First-principles data

compound & system & theory & remark & isotropic Zr-91 hyperfine coupling constant of the atom with the largest spin density, charge state 0 [MHz] \\
\hline
H interstitial defect in the vicinity of the orthorhombic Hf0.5Zr0.5O2(100)/a-Al2O3 interface & depth of 1.4 Å in amorphous Al2O3 from interface 1, 1 O neighbor(s) in charge state +1, 1 Hf and 1 Zr neighbor(s) in charge state -1 & HSE06 & one site in one model; the H stays a proton, with its electrons on the stack's own atoms; this method missed its lab check & 19.2 \\